DFT results

Calculations on BiCs3 [#225] with r2SCAN+rVV10 yield an average Bader charge of Cs of 0.62 e and an average Bader charge of Bi of -1.86 e. Calculations on Hf3Nb2B6 [Cmmm] with r2SCAN meta-GGA yield an average Bader charge of Hf of 1.56 e, an average Bader charge of Nb of 0.87 e and an average Bader charge of B of -1.07 e. Calculations on Ag2LaMg4 [#136] with r2SCAN meta-GGA yield an average Bader charge of La of 1.39 e, an average Bader charge of Mg of 1.21 e and an average Bader charge of Ag of -3.11 e. With r2SCAN meta-GGA, we obtain for In2La2Pd3Rh [#156] an average Bader charge of La of 1.52 e, an average Bader charge of Rh of -1.00 e, an average Bader charge of Pd of -0.86 e and an average Bader charge of In of 0.27 e. Calculations on Be(BH4)2 [C2/c] with r2SCAN+rVV10 yield an average Bader charge of Be of 1.71 e, an average Bader charge of B of 1.81 e and an average Bader charge of H of -0.67 e. With r2SCAN+rVV10, we obtain for Y2ZrSb3 [I4/mmm] an average Bader charge of Y of 1.69 e, an average Bader charge of Zr of 1.57 e and an average Bader charge of Sb of -1.65 e. Calculations on Ba3Ga4Mg7 [#12] with r2SCAN meta-GGA yield an average Bader charge of Ba of 1.07 e, an average Bader charge of Mg of 1.02 e and an average Bader charge of Ga of -2.58 e. With r2SCAN meta-GGA, we obtain for Ag2O7P2Pb [#2] an average Bader charge of Ag of 0.71 e, an average Bader charge of Pb of 1.52 e, an average Bader charge of P of 3.85 e and an average Bader charge of O of -1.52 e. Calculations on Fr2ReF7 [C2/c] with r2SCAN meta-GGA yield an average Bader charge of Fr of 0.96 e, an average Bader charge of Re of 2.90 e and an average Bader charge of F of -0.69 e. Calculations on IrPdSn2Sr [#129] with r2SCAN meta-GGA yield an average Bader charge of Sr of 1.44 e, an average Bader charge of Ir of -1.46 e, an average Bader charge of Pd of -0.77 e and an average Bader charge of Sn of 0.39 e. Calculations on CsLiO3Th [#63] with r2SCAN meta-GGA yield an average Bader charge of Cs of 0.83 e, an average Bader charge of Li of 0.88 e, an average Bader charge of Th of 2.64 e and an average Bader charge of O of -1.45 e. Calculations on Cl5Cs2LiSr [#36] with r2SCAN+rVV10 yield an average Bader charge of Cs of 0.86 e, an average Bader charge of Li of 0.90 e, an average Bader charge of Sr of 1.62 e and an average Bader charge of Cl of -0.85 e. With r2SCAN+rVV10, we obtain for CaCl6TlY [#163] an average Bader charge of Tl of 0.80 e, an average Bader charge of Ca of 1.60 e, an average Bader charge of Y of 2.18 e and an average Bader charge of Cl of -0.76 e. Calculations on Ag3InSr [#74] with r2SCAN meta-GGA yield an average Bader charge of Sr of 1.42 e, an average Bader charge of Ag of -0.49 e and an average Bader charge of In of 0.06 e. With r2SCAN meta-GGA, we obtain for Bi6O12Sn [#148] an average Bader charge of Bi of 2.03 e, an average Bader charge of Sn of 2.57 e and an average Bader charge of O of -1.23 e. With r2SCAN+rVV10, we obtain for Ag3SbSe2S2 [C2] an average Bader charge of Ag of 0.37 e, an average Bader charge of Sb of 1.35 e, an average Bader charge of Se of -0.52 e and an average Bader charge of S of -0.72 e. Calculations on F6Fr2KMn [#139] with r2SCAN+U yield an average Bader charge of Fr of 0.94 e, an average Bader charge of K of 0.89 e, an average Bader charge of Mn of 2.04 e and an average Bader charge of F of -0.80 e. With r2SCAN meta-GGA, we obtain for Na2O6PbU [#146] an average Bader charge of Na of 0.89 e, an average Bader charge of Pb of 2.18 e, an average Bader charge of U of 3.00 e and an average Bader charge of O of -1.16 e. With r2SCAN meta-GGA, we obtain for Au3Pd3Ti2 [#155] an average Bader charge of Ti of 1.59 e, an average Bader charge of Pd of -0.43 e and an average Bader charge of Au of -0.63 e. Calculations on Mn2P [Pnma] with r2SCAN meta-GGA yield an average Bader charge of Mn of 0.58 e and an average Bader charge of P of -1.17 e. With r2SCAN meta-GGA, we obtain for In5TaTi6 [#65] an average Bader charge of Ti of 0.91 e, an average Bader charge of Ta of -0.80 e and an average Bader charge of In of -0.93 e. With r2SCAN meta-GGA, we obtain for NbTa2Ti [#225] an average Bader charge of Ti of 0.99 e, an average Bader charge of Ta of -0.42 e and an average Bader charge of Nb of -0.16 e. With r2SCAN+rVV10, we obtain for Tl2UPu2S6 [C2/m] an average Bader charge of Tl of 0.62 e, an average Bader charge of U of 2.10 e, an average Bader charge of Pu of 1.81 e and an average Bader charge of S of -1.16 e. With r2SCAN meta-GGA, we obtain for Th2CP [R-3m] an average Bader charge of Th of 1.96 e, an average Bader charge of C of -2.15 e and an average Bader charge of P of -1.77 e.